Simulation summary

Hf3Zr4CN6 [P1], neutral zirconium vacancy defect (Vac_Zr) (site 2 of 4), 28-atom supercell, elemental reference states; r2SCAN meta-GGA; formation energy 3.7 eV
Mg2Ga3AlO8 [C2/m], neutral O vacancy (next to 2 Ga and 2 Mg), 28-atom cell, from the pure elements; optB88-vdW (remark: doubtful: it includes the strain energy of another functional's geometry); formation energy 5.3 eV
Y8IrZn2 intermetallic [P-1], neutral yttrium-on-zinc antisite defect (Y_Zn), 33-atom supercell, elemental reference states; r2SCAN+D3(BJ)-ATM (remark: doubtful: it includes the strain energy of another functional's geometry); formation energy 1.8 eV
Sc8P3S4 [C2/m], neutral scandium vacancy defect (Vac_Sc) (next to 1 P and 4 S), 30-atom supercell, elemental reference states; DFT-LDA (remark: doubtful: it includes the strain energy of another functional's geometry); formation energy 2.6 eV